{"compound": "amorphous oxide with a metal composition of In:Ga:Zn = 1:2:1", "system": "O atom (bonded to 1 In, 1 Ga and 1 Zn; 3.05 Å from the defect) at interstitial H (charge -1; as a hydroxyl; nearest metals Ga at 2.2 Å, Zn at 2.4 Å, Zn at 2.5 Å, Ga at 2.5 Å and Zn at 2.6 Å)", "method": "r2SCAN", "remark": "not checked against measurements; a learned potential made the glass; metals trap two of the electrons, and in HSE06 such forms are almost never as stable as charge +1; includes a lasting rearrangement of the glass; without the cell's charged background, about 0.2 eV higher per unit of positive charge; with the core hole its sign may differ", "initial-state O 1s binding-energy shift (relative to its element's mean in the defect-free film) [eV]": -0.40, "initial-state O 1s binding-energy shift (relative to the same atom without the defect) [eV]": -0.25}
{"compound": "surface reaction SiHCl3(a) → SiHCl2(a) + Cl(a) on the Si termination of Mo3Si(110) in the presence of 8.9 preadsorbed Si atoms per nm²", "system": "1.35 nm² cell", "method": "harmonic transition-state theory on RPBE//rev-vdW-DF2", "log10 of the backward rate constant in s⁻¹ (300 °C, per site at unit coverages)": -2.5, "log10 of the reaction probability per collision from the gas (300 °C)": -14.0}
{"compound": "Ti2N", "space_group": "P42/mnm", "system": "Rh migration by the interstitial mechanism", "method": "optB86b-vdW on r2SCAN geometries", "remark": "not checked against measurements", "migration barrier (along [001]) [eV]": 0.36, "migration barrier (in all three dimensions) [eV]": 2.27, "solution energy at the highest saddle (against bulk Rh) [eV]": 3.80}
{"compound": "gas-phase reaction Ta(CH3)3Cl2 + N2H4 → Ta(NH2NH)(CH3)2Cl2 + CH4", "method": "PBE0-D3(BJ)//ωB97X-D3(BJ)", "remark": "the same calculation in ωB97M-V missed its lab check on transition metals' reaction enthalpies", "reaction enthalpy at 298 K [kJ/mol]": -154.6}